Simulation summary

* fluorine-passivated wurtzite ZnO(10-10) with 11.9 fluorine atoms per nm², reaction Zn(NH3)* + NH3(g) → Zn(NH3)2* at a top Zn atom (originally bonded to 4 F and 1 O), periodic surface cell, 1.34 nm² in area: rev-vdW-DF2//r2SCAN+rVV10 (remark: not checked against measurements; the surface is metastable, as it has a lower form) reaction energy of the ligand's uptake -1.24 eV
* fluorinated α-Al2O3(0001) with 10.2 F/nm², reaction Al(NMe2)* + F* + Ga(NMe2)3(g) → Al(NMe2)2* + GaF(NMe2)2(g) at a top Al atom (originally bonded to 3 F and 3 O), surface: rebuilt, cell area: 1.37 nm²: HSE06-D3(BJ)//r2SCAN+rVV10 (remark: not checked against measurements; the starting site has a lower form; the surface has many rebuilt forms, and lower ones may exist) reaction energy of the ligand's uptake -0.28 eV
* YF3(010), reaction YH* + F* + SiH4(g) → YH2* + SiH3F(g) at a top Y atom (originally bonded to 8 F), 1.66 nm² cell: ωB97M-V//r2SCAN+rVV10 (remark: not checked against measurements) reaction energy of the ligand's uptake 1.26 eV
* LiF(100) surface, reaction Li* + F* + HBr(g) → LiBr* + HF(g) at a top Li atom (originally bonded to 5 F), periodic surface cell, 1.18 nm² in area: RPBE//r2SCAN+rVV10 (remark: not checked against measurements) reaction energy of the ligand's uptake 0.48 eV
* amorphous-state AlF3, reaction Al(hfac)* + F* + Hhfac(g) → Al(hfac)2* + HF(g) at a top Al atom (originally bonded to 5 F), periodic surface cell, 1.39 nm² in area: ωB97M-V//r2SCAN+rVV10 (remark: not checked against measurements; crowded by its periodic images; one site of one small amorphous model) reaction energy of the ligand's uptake -0.26 eV
* fluorinated monoclinic HfO2(-111), with 18.3 F per nm², reaction Hf(acnac)* + F* + Hacnac(g) → Hf(acnac)2* + HF(g) (acnac = 4-iminopent-2-en-2-olate) at a top Hf atom (originally bonded to already come out onto the surface, 6.3 Å from its site, and has 6 F), in a rebuilt form of the surface, 1.31 nm² cell: r2SCAN+rVV10 (remark: not checked against measurements; the surface has many rebuilt forms, and lower ones may exist; the surface is metastable, as it has a lower form) reaction energy of the ligand's uptake -0.79 eV
* LaF3(0001) surface, reaction La(hfac)2* + F* + Hhfac(g) → La(hfac)3* + HF(g) at a top La atom (originally bonded to 9 F), periodic surface cell, 1.33 nm² in area: ωB97M-V//r2SCAN+rVV10 (remark: not checked against measurements; a state may be metastable; crowded by its periodic images) reaction energy of the ligand's uptake 0.35 eV
* ZnF2(110), reaction Zn* + F* + H(Me2amd)(g) → Zn(Me2amd)* + HF(g) (Me2amd = N,N'-dimethylacetamidinate) at a top Zn atom (originally bonded to 5 F), 1.65 nm² cell: ωB97M-V//r2SCAN+rVV10 (remark: not checked against measurements) reaction energy of the ligand's uptake -0.25 eV
* amorphous-state HfF4, reaction Hf(HCOO)3* + F* + HCOOH(g) → Hf(HCOO)4* + HF(g) at a top Hf atom (originally bonded to 6 F), periodic surface cell, 1.39 nm² in area: RPBE//r2SCAN+rVV10 (remark: not checked against measurements; one site of one small amorphous model) reaction energy of the ligand's uptake 0.59 eV
* fluorinated β-Ga2O3 (010) surface with an F coverage of 11.6 nm⁻², reaction Ga(acac)2* + F* + Sn(acac)2(g) → Ga(acac)3* + SnF(acac)(g) at a top Ga atom (originally bonded to 3 F and 2 O), periodic surface cell, 1.37 nm² in area: HSE06-D3(BJ)//r2SCAN+rVV10 (remark: not checked against measurements; a state may be metastable; crowded by its periodic images; the surface is metastable, as it has a lower form) reaction energy of the ligand's uptake 0.24 eV
* NiCl2(10-14) surface, reaction Ni(CNCH3)* + CNCH3(g) → Ni(CNCH3)2* at a top Ni atom (originally bonded to 5 Cl), periodic surface cell, 1.44 nm² in area: HSE06-D3(BJ)//r2SCAN+rVV10 (remark: not checked against measurements) reaction energy of the ligand's uptake -0.65 eV
* β-ZrF4(100) carrying one extra ZrF4 formula unit, reaction ZrCl3* + F* + HCl(g) → ZrCl4* + HF(g) at the added Zr atom (originally bonded to 6 F), periodic surface cell, 1.54 nm² in area: ωB97M-V//r2SCAN+rVV10 (remark: not checked against measurements; a state may be metastable) reaction energy of the ligand's uptake 0.57 eV
* fluorinated m-ZrO2(-111) with 18.0 F/nm², reaction Zr* + TMEDA(g) → Zr(TMEDA)* (TMEDA = tetramethylethylenediamine) at a top Zr atom (originally bonded to already come out onto the surface, 6.4 Å from its site, and has 6 F), surface: rebuilt, cell area: 1.33 nm²: ωB97M-V//r2SCAN+rVV10 (remark: not checked against measurements; the surface has many rebuilt forms, and lower ones may exist; the surface is metastable, as it has a lower form) reaction energy of the ligand's uptake -2.86 eV
* ScF3(100) at its fivefold site, reaction Sc* + NH3(g) → Sc(NH3)* at a top Sc atom (originally bonded to 5 F), 1.62 nm² cell: r2SCAN+rVV10 (remark: not checked against measurements) reaction energy of the ligand's uptake -1.82 eV
* six-coordinated surface site of GaF3(01-12), reaction Ga(CH3)* + F* + Al(CH3)3(g) → Ga(CH3)2* + AlF(CH3)2(g) at a top Ga atom (originally bonded to 6 F), periodic surface cell, 2.01 nm² in area: RPBE//r2SCAN+rVV10 (remark: not checked against measurements; a state may be metastable) reaction energy of the ligand's uptake -0.54 eV
* α-cristobalite SiO2(101), θ(F) = 4.9 nm⁻², reaction Si* + F* + H2(g) → SiH* + HF(g) at a top Si atom (originally bonded to 3 O and 1 F), periodic surface cell, 1.63 nm² in area: r2SCAN+rVV10 (remark: not checked against measurements) reaction energy of the ligand's uptake 1.46 eV
* LaCl3(10-10), reaction La* + TMEDA(g) → La(TMEDA)* (TMEDA = tetramethylethylenediamine) at a top La atom (originally bonded to 8 Cl), 1.96 nm² cell: r2SCAN+rVV10 (remark: not checked against measurements; a state may be metastable) reaction energy of the ligand's uptake -1.20 eV
* fluorinated bixbyite Y2O3(111), with 3.1 F per nm², reaction Y* + F* + Sn(acac)2(g) → Y(acac)* + SnF(acac)(g) at a top Y atom (originally bonded to 3 O and 3 F), 1.94 nm² cell: rev-vdW-DF2//r2SCAN+rVV10 (remark: not checked against measurements; a state may be metastable) reaction energy of the ligand's uptake 0.10 eV
* fluorinated m-HfO2(-111) with 18.3 F/nm², reaction HfCl2* + F* + SiCl4(g) → HfCl3* + SiFCl3(g) at a top Hf atom (originally bonded to already come out onto the surface, 6.3 Å from its site, and has 6 F), surface: rebuilt, cell area: 1.31 nm²: RPBE//r2SCAN+rVV10 (remark: not checked against measurements; the surface has many rebuilt forms, and lower ones may exist; the surface is metastable, as it has a lower form) reaction energy of the ligand's uptake -0.10 eV
* SrF2(111), reaction Sr(acac)* + F* + Hacac(g) → Sr(acac)2* + HF(g) at a top Sr atom (originally bonded to 7 F), 1.29 nm² cell: r2SCAN+rVV10 (remark: not checked against measurements; crowded by its periodic images) reaction energy of the ligand's uptake 0.20 eV
* clean rutile TiO2(110) surface, reaction Ti(OCH3)2* + CH3OH(g) → Ti(OCH3)3* + H* (on O) at a top Ti atom (originally bonded to 5 O), periodic surface cell, 1.15 nm² in area: r2SCAN+rVV10 (remark: not checked against measurements; a state may be metastable; sensitive to the slab's thickness; the last uptake includes an O atom's return to its site) reaction energy of the ligand's uptake -1.73 eV
* InF3(01-12) surface, reaction In(C2H5)* + F* + C2H6(g) → In(C2H5)2* + HF(g) at a top In atom (originally bonded to 6 F), periodic surface cell, 1.17 nm² in area: RPBE//r2SCAN+rVV10 (remark: not checked against measurements; a state may be metastable) reaction energy of the ligand's uptake 1.86 eV
* adsorbate-free MgO(100), reaction Mg(HCOO)* + HCOOH(g) → Mg(HCOO)2* + H* (on O) at a top Mg atom (originally bonded to 5 O), periodic surface cell, 1.41 nm² in area: HSE06-D3(BJ)//r2SCAN+rVV10 (remark: not checked against measurements; a state may be metastable) reaction energy of the ligand's uptake -0.84 eV
* CdF2(111) surface, reaction Cd(CH3)* + F* + CH4(g) → Cd(CH3)2* + HF(g) at a top Cd atom (originally bonded to 7 F), periodic surface cell, 1.50 nm² in area: HSE06-D3(BJ)//r2SCAN+rVV10 (remark: not checked against measurements; a state may be metastable) reaction energy of the ligand's uptake 2.67 eV